When indium monotelluride (C2/m, #12) (on the lattice of InSe) is calculated with MACE-MPA-0+D3(BJ) (machine-learned potential) (remark: without LO-TO splitting), the highest optical phonon frequency at Γ is 217 cm^-1.
We ran HSE06 on Ta2Nb (I4/mmm, #139) and found that its near-Fermi-level density of states (DOS, window half-width ≈ 0.2 eV) is 1.163 states/eV per atom and its average electron speed at the Fermi level is 5.614 10⁵ m/s.
When YIr2B2C (I4/mmm) is calculated with r2SCAN-L, the E_f is -0.6 eV/atom.
When Ag2CdGeSe2S2 (C2, #5) is calculated with LDA (remark: doubtful: it includes the strain energy of another functional's geometry), the E_f is -0.3 eV/atom.
When K2PbSe2O8 (R-3m) (-2.4% biaxial strain in the (11-20) plane) is calculated with PET-OMat-S+D3(BJ) (machine-learned potential), the elastic strain energy is 4.681 meV atom⁻¹ and the average of the two in-plane principal stresses (tension taken as positive) is -2.021 GPa.
We ran PBEsol on GeNbSi2C3Sn (Cm, #8) (on the lattice of GePbSi2C3Sn) and found that its lowest Γ-point phonon frequency excluding acoustic modes (imaginary reported as negative) is 108.3 cm^-1.
When Ga3Al2N4P (R3m, #160) (+0.5% biaxial strain in the (10-10) plane) is calculated with HSE12, the elastic strain energy is 0.662 meV atom⁻¹ and the average of the two in-plane principal stresses (tension taken as positive) is 1.749 GPa.
When W3Rh5 (Amm2) (at 4.5 GPa) is calculated with v2-sregTM, the computed energy gap is 0.0 eV.